DFT results

According to r2SCAN on HSE06 geometries, the N$_{O}$ defect in rutile tin(IV) oxide (space group P4$_2$/mnm) (charge 0, spin 1/2, about C2v symmetry, nucleus: Sn with 5 O at 2.03 to 2.07 Å and 1 N at 2.10 Å, 2.1 Å from the atom with the most spin) (remark: the isotropic part lacks core polarization) has an isotropic ¹¹⁹Sn hyperfine coupling a of 334 MHz and an axial ¹¹⁹Sn hyperfine coupling b (A∥ = a + 2b) of 10.1 MHz.